{"compound": "Er₂SbO₂", "space_group": "I4/mmm", "system": "lattice fixed to that of La₂SbO₂", "method": "MS1", "magnetic moment [μB per atom]": 1.1}